DFT results

Task: estimate the HSE06 hybrid DFT result for SrMgAsH in P4/nmm.
Answer: theoretical band gap 1.9 eV